Interstitial Ti in GaAlSb2 (space group P-4m2) (an ordered alloy, with the pure elements as reservoirs) was studied in r2SCAN+rVV10 with HSE06 band edges (remark: a lower state may be missing; not checked against measurements), where its formation energy (EF = Eg/2) equals 0.85 eV and its energetically most favorable charge state, Fermi level halfway between VBM and CBM equals 1 e.